Simulation summary

formula & space group & case & functional & remark & isotropic hf interaction constant a of ⁶⁹Ga [MHz] & Ga-69 dipolar hyperfine constant A$_{dip}$ (A∥ = A$_{iso}$ + 2A_dip) [MHz] \\
\hline
wurtzite GaN & P6$_{3}$mc & complex of F substituting for N and F substituting for N (FN–FN), charge +1, spin 1/2, about C1 symmetry, nucleus: Ga with 4 N at 1.94 to 1.95 Å, 3.2 Å from the atom with the most spin & r2SCAN on HSE06 geometries & this charge is never the stable one; the isotropic part lacks core polarization; in a test radical the isotropic part was over 25% off the all-electron value & 69.6 & 4.73 \\